Computed values

| crystal | symmetry | method | result |
|---|---|---|---|
| Y2Co3Ni | R-3m | r2SCAN | interband imaginary permittivity ε″ at 3 eV 15; interband imaginary permittivity ε″ at 5 eV 7.2 |
| monoclinic Cu₂Ag₃ intermetallic | C2/m | r2SCAN | copper 3d density of states at the Fermi energy per eV per copper atom 0.093; silver 4d density of states at the Fermi energy per eV per silver atom 0.042 |
| trigonal cesium calcium cadmium chloride (Cs₃Ca₂CdCl₉) | P-3m1 | r2SCAN+rVV10 | valence-band separation E_v1 − E_v2 0.00 eV |
| monoclinic La₃AuIn₃ intermetallic | C2/m | r2SCAN | La 5d PDOS per atom integrated over occupied states 2.0; occupied La 5d band center relative to the Fermi level -1.65 eV; La 4f PDOS per atom integrated over occupied states 0.1; occupied La 4f band center relative to the Fermi level -1.06 eV; Au 5d PDOS per atom integrated over occupied states 9.5; occupied Au 5d band center relative to the Fermi level -4.60 eV |
| monoclinic Cu₂(NO₃)₄·5H₂O | C2/c | r2SCAN+rVV10 | single-crystal elastic constant C44 5.8 GPa; single-crystal elastic constant C55 11.3 GPa; single-crystal elastic constant C66 17.7 GPa; single-crystal elastic constant C15 -1.9 GPa; single-crystal elastic constant C25 -2.0 GPa; single-crystal elastic constant C35 5.1 GPa |
| monoclinic lithium mercury palladium fluoride (LiHgPd₂F₈) | C2/m | HSE06 | theoretical VBM–CBM gap 0.48 eV |
| Co3B7O13I | R3c | r2SCAN+U | average Bader charge of Co 1.38 e; average Bader charge of B 2.44 e; average Bader charge of O -1.59 e; average Bader charge of I -0.51 e |
| rhombohedral cobalt selenide (Co₂Se₃) | R-3c | r2SCAN | interband imaginary permittivity ε″ at 3 eV 19; interband imaginary permittivity ε″ at 5 eV 5.4 |